Sr$_3$SiI$_2$ [Immm, No. 71] | r²SCAN+rVV10 with independent particles and r²SCAN+rVV10's gap, where absorption reaches 1 per μm (remark: by direct transitions alone, 0.29 eV above the indirect gap) | optical absorption edge taken at α = 1 μm⁻¹ 0.50 eV
RbICl [I4/mmm, No. 139], gap: HSE06, wavelength: 589, thickness: 500 | r²SCAN+rVV10 with independent particles and HSE06's gap, where absorption reaches 1 per μm (remark: by direct transitions alone, 0.67 eV above the indirect gap) | optical absorption edge taken at α = 1 μm⁻¹ 3.50 eV
chalcopyrite AgAlS$_2$ | r²SCAN with independent particles and HSE06's gap, where absorption reaches 1 per μm | optical absorption edge taken at α = 1 μm⁻¹ 3.35 eV
CsBeAs [P6$_3$/mmc, No. 194] | r²SCAN+rVV10 with independent particles and HSE06's gap, where absorption reaches 1 per μm (remark: by direct transitions alone, 0.36 eV above the indirect gap) | optical absorption edge taken at α = 1 μm⁻¹ 1.39 eV